formula; system; method; remark; result
P solute at the (21-31) twin boundary in hexagonal close-packed Ru; 1 solute atom per 0.93 nm²; DFT (PBEsol); only its sign in r2SCAN was checked against measurements; ΔW_sep per solute atom (Rice-Wang), as-cleaved solute site, negative for embrittlement -1.13 eV
S-for-Cu substitution at the metastable Σ5 (310)[001] STGB of θ-CuAl2; 1 solute atom per 0.91 nm²; r2SCAN meta-GGA; not checked against measurements; "ΔW_sep per solute atom (Rice-Wang), as-cleaved solute site, negative for embrittlement -0.67 eV; change in ideal work of separation per area, solute remaining where cleavage leaves it -0.12 J/m2; E_seg^FS (substitutional in bulk CuAl2 → as-cleaved surface site, negative = bound) -2.14 eV"
phosphorus at the coincidence-lattice interface of molybdenum (110) with the nitrogen-terminated (111) face of TiN; area per solute 0.98 nm², supercell with 14:13 surface cells, rotation angle 0.8°, in-plane strains in TiN of 0.2% and -2.7%; r2SCAN meta-GGA; "this method missed its lab check; an idealized interface, with no sites tried inside the TiN; the fracture surfaces are metastable"; "Rice-Wang embrittlement energy per solute atom, signed negative for embrittlers and positive for cohesion enhancers, solute ending up on the Mo fracture surface -1.97 eV; work of separation with solute minus that without, per area (solute on the Mo side of the fracture) -0.32 J/m2"
Co at the coincidence interface of Ir(111) with N-terminated TiN(111); one solute atom per 1.02 nm², matched at 16:13 surface cells, rotated by 13.9°, TiN strained by 0.8% and 0.8%; r2SCAN meta-GGA; "this method missed its lab check; an idealized interface, with no sites tried inside the TiN"; "Δ(2γ_int) per solute atom in the Rice-Wang model, solute on the TiN fracture surface (negative = embrittling) 0.10 eV; change in work of separation per unit area, solute on the TiN fracture surface 0.02 J/m2"
interstitial H at the coincidence interface of tetragonal MoSi2(110) with TiN(001); area per solute 1.06 nm², supercell with 6:12 surface cells, rotation angle 1.7°, in-plane strains in TiN of 2.7% and -3.8%; DFT (PBEsol); "the same calculation in r2SCAN missed its lab check; an idealized interface, with no sites tried inside the TiN"; Δ(2γ_int) per solute atom in the Rice-Wang model, solute on the MoSi2 fracture surface (negative = embrittling) -0.41 eV
tantalum at the coincidence-lattice interface of copper (111) with the nitrogen-terminated (111) face of TiN; area per solute 0.66 nm², supercell with 4:3 surface cells, rotation angle 30°, in-plane strains in TiN of -2.4% and -2.4%; RPBE; "the same calculation in r2SCAN missed its lab check; an idealized interface, with no sites tried inside the TiN; the two sides sheared, so it depends on the coverage"; Δ(2γ_int) per solute atom in the Rice-Wang model, solute on the TiN fracture surface (negative = embrittling) -0.24 eV
sulfur substituting for silicon at the Σ3 (112)[1-10] symmetric tilt grain boundary in fluorite CoSi2; 1 solute atom per 1.04 nm²; RPBE; "not checked against measurements; the fracture surfaces are metastable"; ΔW_sep per solute atom (Rice-Wang), as-cleaved solute site, negative for embrittlement -1.35 eV
Bi at the coincidence boundary between Cu (111) and Ru (0001); one solute per 0.72 nm² of interface, lattice-matched at 13:12 surface cells with a 16.1° twist, mismatch strain of -2.7% and -2.7% taken up by Ru; RPBE; "the same calculation in r2SCAN missed its lab check; an idealized interface, with no sites tried inside the Ru; the conductor would break within itself first"; Rice-Wang embrittlement energy per solute atom, signed negative for embrittlers and positive for cohesion enhancers, solute ending up on the Cu fracture surface -1.77 eV
bcc W symmetric tilt Σ9 (114)/[1-10] GB with Co solute; 1 solute atom per 0.85 nm²; RPBE; only its sign in r2SCAN was checked against measurements; Rice-Wang strengthening energy per solute atom (positive = strengthening, negative = embrittling), solute in its most stable site on either fracture surface -0.24 eV
W-site P at the symmetric tilt grain boundary with (112) boundary plane and [1-10] tilt axis in C11b WSi2; 1 solute atom per 0.82 nm²; r2SCAN meta-GGA; not checked against measurements; "ΔW_sep per solute atom (Rice-Wang), as-cleaved solute site, negative for embrittlement -2.06 eV; change in ideal work of separation per area, solute remaining where cleavage leaves it -0.40 J/m2; E_seg^FS (substitutional in bulk WSi2 → as-cleaved surface site, negative = bound) -4.63 eV"
substitutional Mo on the Sc site at the Σ5 (310)[001] symmetric tilt grain boundary in L1₂-ordered Al3Sc; 1 solute atom per 1.06 nm²; DFT (PBEsol); not checked against measurements; Rice-Wang strengthening energy per solute atom (positive = strengthening, negative = embrittling), solute in its most stable site on either fracture surface 0.13 eV
P replacing Ti at the coherent interface between C54-TiSi2(001) and O-terminated α-quartz SiO2(0001); 0.59 nm² per solute atom, 1:1 coincidence of surface unit cells, 0.1° in-plane rotation, strain in SiO2 of -2.9% and -3.4%, a-axis shortest and c-axis longest; r2SCAN meta-GGA; "this method missed its lab check; an idealized interface, with no sites tried inside the SiO2; the host has moments that may be an artifact; the conductor would break within itself first; the fracture surfaces are metastable; the bare oxygen-rich face may have a lower form"; "Δ(2γ_int) per solute atom in the Rice-Wang model, solute on the TiSi2 fracture surface (negative = embrittling) -3.04 eV; change in work of separation per unit area, solute on the TiSi2 fracture surface -0.83 J/m2"
Cl at the Σ9 (221)[1-10] symmetric tilt grain boundary in fcc Ir; one solute atom per 0.89 nm²; r2SCAN meta-GGA; only its sign was checked against measurements; "Rice-Wang strengthening energy per solute atom (positive = strengthening, negative = embrittling), solute in its most stable site on either fracture surface -4.97 eV; W_sep(segregated) − W_sep(clean), solute at the lowest-energy site on either fracture surface -0.90 J/m2"
Te segregated at the Σ9 (221)[1-10] symmetric tilt grain boundary in fcc Cu; 1 solute atom per 0.77 nm²; DFT (PBEsol); only its sign in r2SCAN was checked against measurements; Rice-Wang strengthening energy per solute atom (positive = strengthening, negative = embrittling), solute in its most stable site on either fracture surface -2.40 eV
Ru at the Σ5 (001) twist grain boundary in bcc Mo; one solute atom per 0.99 nm²; r2SCAN meta-GGA; only its sign was checked against measurements; "ΔW_sep per solute atom (Rice-Wang), as-cleaved solute site, negative for embrittlement 0.35 eV; change in ideal work of separation per area, solute remaining where cleavage leaves it 0.06 J/m2"
S at the Σ3 (112)[1-10] symmetric tilt grain boundary in fcc Rh; one solute atom per 0.71 nm²; RPBE; only its sign in r2SCAN was checked against measurements; Rice-Wang strengthening energy per solute atom (positive = strengthening, negative = embrittling), solute in its most stable site on either fracture surface -2.26 eV
Si substituting for Al at the coincidence interface of NiAl(110) with Si-terminated 3C-SiC(111); one solute atom per 1.16 nm², matched at 10:14 surface cells, rotated by 10.9°, SiC strained by 1.4% and -0.6%; RPBE; "the same calculation in r2SCAN missed its lab check; an idealized interface, with no sites tried inside the SiC; includes a transfer of charge that parted faces wouldn't have"; Δ(2γ_int) per solute atom in the Rice-Wang model, solute on the SiC fracture surface (negative = embrittling) 1.05 eV
Cl segregant at the Ta-terminated Cu(111)/WC-type TaN(0001) coincidence interface; area per solute 0.66 nm², supercell with 4:3 surface cells, rotation angle 30°, in-plane strains in TaN of -0.6% and -0.6%; r2SCAN meta-GGA; "this method missed its lab check; an idealized interface, with no sites tried inside the TaN; the host has moments that may be an artifact; the conductor would break within itself first"; "Rice-Wang embrittlement energy per solute atom, signed negative for embrittlers and positive for cohesion enhancers, solute ending up on the Cu fracture surface -3.29 eV; work of separation with solute minus that without, per area (solute on the Cu side of the fracture) -0.79 J/m2"
interstitial nitrogen at the Σ3 (111)[1-10] symmetric tilt GB in IrAl (CsCl structure type); 1 solute atom per 0.62 nm²; DFT (PBEsol); "not checked against measurements; the fracture surfaces are metastable"; Rice-Wang strengthening energy per solute atom (positive = strengthening, negative = embrittling), solute in its most stable site on either fracture surface -0.46 eV
Mo-site S at the symmetric tilt grain boundary with (103) boundary plane and [010] tilt axis in C11b MoSi2; 1 solute atom per 0.99 nm²; RPBE; not checked against measurements; ΔW_sep per solute atom (Rice-Wang), as-cleaved solute site, negative for embrittlement -4.74 eV
interstitial N at the metastable form of the coincidence interface of NiAl(110) with N-terminated wurtzite AlN(000-1); one solute atom per 0.93 nm², matched at 8:11 surface cells, rotated by 12.4°, AlN strained by 3.7% and -2.7%; r2SCAN meta-GGA; "this method missed its lab check; an idealized interface, with no sites tried inside the AlN; the clean interface may be only metastable; the conductor would break within itself first; the fracture surfaces are metastable; includes a transfer of charge that parted faces wouldn't have"; "Δ(2γ_int) per solute atom in the Rice-Wang model, solute on the AlN fracture surface (negative = embrittling) 0.18 eV; change in work of separation per unit area, solute on the AlN fracture surface 0.03 J/m2"
Si_Al substitutional defect at the coincidence-site interface of RuAl(110) and TiN(111) with Ti termination of TiN; area per solute 1.64 nm², supercell with 13:21 surface cells, rotation angle 11.3°, in-plane strains in TiN of 1.7% and -1.2%; RPBE; "the same calculation in r2SCAN missed its lab check; an idealized interface, with no sites tried inside the TiN; the conductor would break within itself first"; Δ(2γ_int) per solute atom in the Rice-Wang model, solute on the TiN fracture surface (negative = embrittling) 3.23 eV
interstitial N at the metastable form of the coincidence interface of tetragonal MoSi2(110) with O-terminated α-quartz SiO2(0001); area per solute 1.59 nm², supercell with 9:7 surface cells, rotation angle 19°, in-plane strains in SiO2 of 4.4% and 4%; RPBE; "the same calculation in r2SCAN missed its lab check; an idealized interface, with no sites tried inside the SiO2; the partner has distorted; the clean interface may be only metastable; the conductor would break within itself first; the fracture surfaces are metastable; the bare oxygen-rich face may have a lower form"; Δ(2γ_int) per solute atom in the Rice-Wang model, solute on the MoSi2 fracture surface (negative = embrittling) 0.32 eV
S-for-Si substitution at the (131) twin interface in TiSi2 with the C54 structure; one solute atom per 0.73 nm², Miller indices for the setting with short a, intermediate b and long c; DFT (PBEsol); not checked against measurements; Rice-Wang strengthening energy per solute atom (positive = strengthening, negative = embrittling), solute in its most stable site on either fracture surface -0.66 eV